DFT results

Q: What does r²SCAN+rVV10 give for Y3Sn2SbTe8 in #12 (remark: without LO-TO splitting)?
A: The top zone-centre optical mode is 179 cm-1.